## tungsten silicide [I4/mmm, No. 139], vanadium on the tungsten sublattice at the (110) stacking fault, 1/4[11̄1] translation across the fault plane
PBEsol on r²SCAN geometries results
remark: not checked against measurements
E_seg at the site nearest the fault plane, negative for binding: -0.198 eV

## Se-doped puckered SnSe monolayer, Se on the Sn sublattice, free-standing
HSE06 results
remark: the same atoms are lower as another defect; not checked against measurements
E_f (q = 0) vs. solid Se and α-Sn: 1.52 eV
formation energy in charge state 0 with the chemical potentials at the Sn-rich limit: 2.31 eV
formation energy in charge state 0 with the chemical potentials at the Se-rich limit: 0.73 eV

## gas-phase reaction W(NtBu)2(NEt2)2 → W(NtBu)2(NEt2) + NEt2
a collision-limit estimate on r²SCAN-D4//PBE0-D3(BJ) results
remark: not checked against measurements
upper limit of log10 k∞ (k∞ in s⁻¹) at 200 °C: -16.1
upper limit of log10 k∞ (k∞ in s⁻¹) at 300 °C: -9.6
upper limit of log10 k∞ (k∞ in s⁻¹) at 400 °C: -5.1

## low-cristobalite SiO₂(101) (single-silanol coverage: 4.9 nm⁻²), band of the antisymmetric N-H stretch of NH2 bonded to Mo (one mode per cell) at the reacting site after the step O-MoCl4* + NH3 → O-MoCl3(NH2)* + HCl (earlier: MoCl5 binds at O-H and loses Cl as HCl), A_cell = 1.6 nm²
PBEsol results
remark: such values missed their lab check in r2SCAN+rVV10; the product may have lower forms
band position (harmonic approximation): 3468 1/cm

## intermediate of the gas-phase ligand exchange NbF5 + Al(N(CH3)2)3 → Nb(N(CH3)2)F4 + Al(N(CH3)2)2F, singlet, both breaking and forming bonds present
ωB97X-D3(BJ) results
Nb–F distance (bond broken in the reaction): 2.10 Å
Mayer bond order of the Nb–F bond broken in the reaction: 0.39
Al–N distance (bond broken in the reaction): 1.98 Å
Mayer bond order of the Al–N bond broken in the reaction: 0.55
Nb-N internuclear distance for the bond formed in going from reactants to products: 2.17 Å
Mayer bond order of the Nb–N bond formed in the reaction: 0.64

## H interstitial in an amorphous In-Zn mixed oxide (In:Zn = 1:2 by moles of metal), 156-atom supercell, sample 5, EF at the CBM, referenced to ½H₂
HSE06 results
remark: a learned potential made the glass; not checked against measurements; the trap may ionise in a larger cell; includes a lasting rearrangement of the glass
formation energy of a hydroxyl with two nearby trapped electrons at the most stable site in charge state -1: 0.38 eV

## gaseous W2Cl8O2 in the saturated vapor over solid WOCl4, chain structure, space group I4, 1 formula unit per primitive cell
r²SCAN+rVV10//rev-vdW-DF2 results
remark: the same calculation in rev-vdW-DF2 missed its lab check on differences between like compounds; melting and decomposition are ignored
equilibrium mole fraction at the temperature corresponding to a vapor pressure of 1 mmHg: 1.6e-05

## polar orthorhombic (Pca21) HfO2 with Y on 3.12% of the cation sites, Gd on 3.12% of the cation sites and compensating vacancies on 1.56% of the O sites, stress-free, one quasi-random Hf30YGdO63 cell, uniform polarization reversal with oxygen crossing the cation planes, through Pbcm
PBEsol results
remark: the same calculation in r2SCAN+rVV10 missed its lab check; real films switch at far lower fields
Ec (intrinsic, max. path slope, forward): 18.7 MV/cm
backward intrinsic coercive field (maximum-slope estimate from the switching path): 18.5 MV/cm

## indium monophosphide, In monovacancy, Q = 0, S = 1/2, point group ~Cs
DD-PBE0 on HSE06 geometries results
remark: a lower, rearranged state exists; the state is in doubt
spin population summed over all In atoms: 0.62 electrons
spin population summed over all P atoms: 0.38 electrons

## Ir_6 cluster supported on a MoS₂ monolayer, most stable configuration found, no reaction with the surface
HSE06+D3(BJ)//r²SCAN+rVV10 results
remark: the same calculation in r2SCAN+rVV10 missed its lab check; the program warned about an electronic state
cluster binding energy per atom vs. separated adatoms on the surface (positive = bound): 1.36 eV
Eb = (E_slab + n E_atom − E_cluster/slab)/n: 4.44 eV

## amorphous Si₂N₂O with surface coverages of 1.7 nm⁻² for NH₂, 3.4 nm⁻² for OH and 3.4 nm⁻² for NH, reaction O-H* + HfCp(NMe2)3 → O-Hf(NMe2)3* + CpH (HfCp(NMe2)3 = (cyclopentadienyl)tris(dimethylamido)hafnium), slab cell with a surface area of 1.18 nm²
rev-vdW-DF2//r²SCAN+rVV10 results
remark: not checked against measurements; its edge-sharing tetrahedra may be unusually reactive; one patch of a glass that a learned potential made; the slab has a lower form
ΔE, separated reactants → separated products: -0.66 eV

## gaseous Re(OMe), name: methoxorhenium
binary-encounter-Bethe (BEB) theory on Hartree-Fock orbitals with an ωB97M-V threshold results
remark: not checked against measurements; Hartree-Fock's electronic state may differ from DFT's
total electron impact ionisation cross-section at 50 eV: 9.30 Å²
total electron impact ionisation cross-section at 70 eV: 9.71 Å²
total electron impact ionisation cross-section at 100 eV: 9.44 Å²
total electron impact ionisation cross-section at 200 eV: 7.58 Å²
total electron impact ionisation cross-section at 500 eV: 4.52 Å²
total electron impact ionisation cross-section at 1000 eV: 2.76 Å²